DFT results

Within r²SCAN, C3 Si1 Ta3 Zr1 in #160 is found to have a formation energy of -0.67 eV/atom.
Within HSE, Au1 Cu1 Y4 Zn2 in #25 is found to have a density of states within about 0.2 eV of the Fermi level of 0.488 states/eV per atom.
Within MACE-MPA-0 (machine-learned potential), WNb2Cr2N5 in Imm2 is found to have a lowest optical phonon at the zone centre (negative if imaginary) of -65.18 cm⁻¹.
WPt5 in P4/mmm (at 8 GPa) was studied in r²SCAN, where its volume equals 15.0 Å³/atom.
Ni7 Ta1 in #139 was studied in PET-OMat-S (machine-learned potential), where its elastic constant C44 equals 121.5 GPa, its Poisson's ratio (Hill average) equals 0.318, its longitudinal speed of sound in a polycrystal equals 5.472 km/s, its transverse speed of sound in a polycrystal equals 2.827 km/s and its elastic Debye temperature equals 416.9 K.
Within PET-OMat-S+D3(BJ) (machine-learned potential), As2 Cs1 Ge2 K1 in #156 (remark: without LO-TO splitting) is found to have a highest zone-center phonon of 252 cm-1.
copper zinc silicon selenide in #31 (external pressure of 0.5 GPa) was studied in r²SCAN, where its onset of strong absorption (10 per μm) equals 2.588 eV, its reflectance at 589 nm equals 27.19 %, its refractive index at 589 nm equals 3.161, its extinction coefficient at 589 nm equals 0.229, its refractive index at 193 nm equals 2.291 and its extinction coefficient at 193 nm equals 1.992.
Within GGA-PBEsol, Cu1 Ni4 Pt4 in #139 ((110) biaxial strain, ε = -3%) is found to have a strain normal to the (110) plane of 3.877 %.
Within optPBE-vdW, C2 Ta1 V2 in #166 is found to have a density of states within about 0.2 eV of the Fermi level of 0.544 states/eV per atom.
Within WC, Y4O3 in I4/mmm is found to have a density of states within about 0.2 eV of the Fermi level of 0.625 states/eV per atom.
Within HSE06+D3, C8H10N14O4 in P-1 (-1% biaxial strain in the (001) plane) is found to have a computed band gap of 3.14 eV.
Experimentally, YTaO4 (phase not stated) at ambient pressure has an optical gap of 5.0 eV (luminescence excitation spectrum). YTaO4 in I41/a (at 20 GPa) was studied in r²SCAN, where its computed band gap equals 4.81 eV.
Cu3 Fe1 Ti4 in #123 was studied in GGA-PBEsol, where its formation energy equals -0.14 eV/atom.
Within GGA-PBEsol, Na2AgBiS4 in I-4 (remark: doubtful: it relaxed to a cell whose proportions differ from the given one's by over 8%) is found to have a formation energy of -0.43 eV/atom.
In the lab, Co (hcp, P63/mmc) shows a saturation moment per atom of 1.7 μB. Within LDA, α-cobalt in #194 (parallel spins) is found to have a magnetic moment of 1.50 μB/atom.
Experiment gives unstrained ZnS (4H, P63mc) a band gap of 3.85 eV. Within r²SCAN, 4H-zinc sulfide (uniaxial strain ∥ [1$\bar{1}$00]: -2%) is found to have a computed smallest direct gap of 2.706 eV.